## VMnB$_4$ [Pmmm]
PBEsol results
cell volume per atom: 7.5 Å³/atom

## Hf$_2$TiNbN$_4$ [Pmn2$_1$], (001) biaxial strain, ε = +2%
PET-OMAD-S (machine-learned potential) results
cell volume per atom: 10.9 Å³/atom

## SnMoSe$_4$ [P$\bar{6}$m2], pressurized to 6 GPa
rev-vdW-DF2 results
cell volume per atom: 20.6 Å³/atom

## Mg$_2$Fe$_5$GeC$_2$ [P4/mbm]
PBE results
net magnetic moment μ: 0.00 Bohr magnetons per atom